compound, symmetry, theory, result
NiPt₂, No. 225, GGA-PBEsol, density 16.29 g/cm³; mean distance to the nearest neighbour 2.458 Å; lattice constant a 5.678 Å; mean distance from the Pt site to its 4 nearest neighbours 2.458 Å
InScGaAlSe₆, No. 146, GGA-PBEsol, density 5.350 g/cm³; mean distance to the nearest neighbour 2.563 Å; lattice constant a 6.605 Å; lattice constant c 18.00 Å; mean distance from the Se site to its first shell of neighbours 2.621 Å
AuInSSe, No. 24, GGA-PBE, density 6.599 g/cm³; mean distance to the nearest neighbour 2.529 Å; lattice constant a 5.959 Å; lattice constant b 5.984 Å; lattice constant c 11.93 Å; mean distance from the Au site to its 4 nearest neighbours 2.590 Å
ZrHfO₄, No. 65, GGA-PBEsol, density 7.368 g/cm³; mean distance to the nearest neighbour 2.080 Å; lattice constant a 6.827 Å; lattice constant b 6.842 Å; lattice constant c 3.220 Å; mean distance from the Hf site to its 6 nearest neighbours 2.080 Å